Calculated properties

NbV4Zr (space group #216) by MACE-MPA-0 (machine-learned potential) => E_f 0.00 eV atom⁻¹
N2TiV2Zr (space group #6) by r2SCAN-L (remark: doubtful: it includes the strain energy of another functional's geometry) => E_f -1.11 eV atom⁻¹
BrInS (space group #156) by SG4 (remark: doubtful: it includes the strain energy of another functional's geometry) => E_f -0.71 eV atom⁻¹
AsF6Li (space group #12) by RPA@r2SCAN => E_f -2.56 eV atom⁻¹
B2BaCdO6Sr (space group #8) by LDA => E_f -2.81 eV atom⁻¹
AuGa2SrZn (space group #119) by HSE06 => E_f -0.47 eV atom⁻¹
Cs2InO4Tl (space group #10) by MACE-MPA-0 (machine-learned potential) => E_f -1.29 eV atom⁻¹
BiF2Sr2 (space group #139) by GAM => E_f -2.56 eV atom⁻¹
Al3Co4Si4 (space group #217) by r2SCAN => E_f -0.05 eV atom⁻¹
C3Ta5V (space group #156) by r2SCAN => E_f -0.68 eV atom⁻¹
LiSrP (space group P4/nmm) by r2SCAN+SOC => E_f -1.15 eV atom⁻¹
Cu2TlAlSe4 (space group I-42m) by r2SCAN => E_f -0.52 eV atom⁻¹
TiPtAl5 (space group P4/mmm) by optB86b-vdW => E_f -0.53 eV atom⁻¹
Al2As3PSb2 (space group #160) by BEEF-vdW => E_f -0.05 eV atom⁻¹
Ba3TiZr2O9 (space group P-3m1) by r2SCAN => E_f -3.53 eV atom⁻¹
Al7As3Bi2P2 (space group #160) by optB88-vdW (remark: doubtful: it includes the strain energy of another functional's geometry) => E_f -0.39 eV atom⁻¹
H6K2Ti (space group #189) by RPA@r2SCAN => E_f -0.25 eV atom⁻¹
Ca3Mg (space group #221) by r2SCAN => E_f -0.01 eV atom⁻¹
Sn2V2Y (space group #139) by PBEsol => E_f -0.21 eV atom⁻¹
CeHg4Sr3 (space group #229) by LDA (remark: doubtful: it includes the strain energy of another functional's geometry) => E_f -0.52 eV atom⁻¹
Mg3SeO2 (space group Cmc21) by r2SCAN => E_f -2.40 eV atom⁻¹
Be2CdCsO4Rb (space group #8) by AM05 (remark: doubtful: it includes the strain energy of another functional's geometry) => E_f -1.67 eV atom⁻¹
Ga2MoTi2 (space group #12) by AM05 => E_f -0.34 eV atom⁻¹
GaIn3N5Sc (space group #160) by PBEsol => E_f -0.40 eV atom⁻¹